* rock-salt LuBi [Fm-3m], (001) surface, 9.2 Å film: PBEsol work function 3.92 eV
* orthorhombic ordered InBr0.5I0.5 [Amm2], (010) face, d_slab = 11.6 Å: optB88-vdW E_vac − E_CBM 3.48 eV
* L12 FePd3: PBEsol cell parameter a 3.832 Å, density 11.07 g/cc, average nearest-neighbour interatomic distance 2.710 Å, minimum nearest-neighbour distance 2.710 Å [observed: a = 3.854 Å (AuCu3 type, 298 K, ordered, long-time annealed, before hydrogen uptake, X-ray powder diffraction)]
* Li2GaAlO4 [C2/m], (010) surface, 7.1 Å film: r2SCAN+rVV10 (remark: doubtful: it includes the strain energy of another functional's geometry) surface energy per unit area 2.23 J/m²
* Li2TaNbO6 [R3]: PBEsol mean electronic dielectric constant ε∞ 5.380, directionally averaged long-wavelength refractive index 2.319, signed birefringence (nε − nω) 0.004
* tetragonal In4BiP3 [I4mm]: PBEsol atomic volume 24.0 Å³ per atom
* rutile ruthenium dioxide, neutral native oxygen interstitial, 24-atom host supercell, O-rich regime: PBEsol E_f 2.84 eV
* rutile-type tungsten dioxide, (100) face, d_slab = 12.5 Å: WC density of states within about 0.2 eV of the Fermi energy 0.289 states/eV per atom